Computed values

## GaBAsP (R3m), +1.5% uniaxial strain along [1-100], other dimensions held
r²SCAN+rVV10 results
lowest q = 0 optical phonon frequency ν_opt (minus sign if imaginary): 102.6 cm-1

## Cs2SnI6 double perovskite, (001) biaxial strain, ε = -1%
PET-MAD-S 1.6+D3(BJ) (machine-learned potential) results
lowest q = 0 optical phonon frequency ν_opt (minus sign if imaginary): 11.71 cm-1